First-principles data

Formula & Case & Functional & Remark & Isotropic 47Ti hyperfine splitting constant of the atom bearing the most spin density, in the -1 charge state [MHz] \\
\hline
Ti_Si point defect near the Si$_{4}$O$_{5}$N$_{2}$/Si(001) interface & site with 1 N and 3 O neighbors in amorphous Si$_{4}$O$_{5}$N$_{2}$, 1.5 Å away from interface 2 & HSE & one site in one model; this method missed its lab check & -24.8 \\